Formula; Space group; Method; Remark; Result
NdCdTl; P63/mmc; r2SCAN; 4f moments left out; "log moment slope with log volume -2.43; hydrostatic bulk modulus 56.8 GPa"
orthorhombic Ga2InPd8; Immm; r2SCAN; -; "reflectance (450 nm) 60 %; reflectance (550 nm) 63 %; reflectance (633 nm) 62 %; reflectance (650 nm) 61 %"
orthorhombic AuAg2PS4; Fmm2; r2SCAN; -; r2SCAN gap without the coupling 1.37 eV
monoclinic ordered CoSe1.5S0.5; C2/m; r2SCAN+rVV10; -; mean interband ε2 from 800 to 2500 nm 25
MnAlP; Pnma; r2SCAN; -; net magnetic moment 0.00 μB per atom
orthorhombic Au4Tl2S3; Pmmn; r2SCAN; -; "energy above hull 0.0 meV/atom; cohesive energy 3.28 eV/atom; density 9.69 g/cm³; formation energy with spin-orbit coupling -0.273 eV/atom"
monoclinic NpCa2Cs2S6; C2/m; r2SCAN+rVV10; -; "field gradient Vzz (Cs) -12.7 ×10²¹ V/m²; field gradient's asymmetry (Cs) 0.22; quadrupole coupling size (Cs) 1.05 MHz; highest NQR line (Cs) 0.225 MHz; field gradient Vzz (Ca) 1.07 ×10²¹ V/m²; field gradient's asymmetry (Ca) 0.12"
monoclinic CeI2Br; P21/m; r2SCAN+U; -; "energy above hull 15 meV/atom; density 5.30 g/cm³"